DFT results

| formula | symmetry | functional | result | measured |
|---|---|---|---|---|
| CoF6K3 | Fm-3m | r2SCAN+U | density 3.06 g/cm³; energy above competing phases 26 meV/atom | density = 3.11 g/cm³ (cubic) |
| WF3 | Im-3 | r2SCAN+U | density 6.42 g/cm³; energy above competing phases 13 meV/atom | - |
| double perovskite Ca3O6Te | - | DFT-r2SCAN | density 4.40 g/cm³; energy above competing phases -72 meV/atom; cohesive energy 5.17 eV/atom | - |
| CaF5La | I4_1md | DFT-r2SCAN | density 5.01 g/cm³; energy above competing phases 79 meV/atom; cohesive energy 5.80 eV/atom | - |